a C vacancy with added 3 H near the interface of nitrided SiO2 on the polar faces of 4H-SiC, 3.8 Å into the 4H-SiC from interface 1, the Si face, (0001), of 4H-SiC against nitrided SiO2; HSE06 hybrid DFT (remark: one site in one model; not checked against measurements); binding energy (positive if bound) relative to 3 free H atoms (Fermi level at the CBM of 4H-SiC) 6.43 eV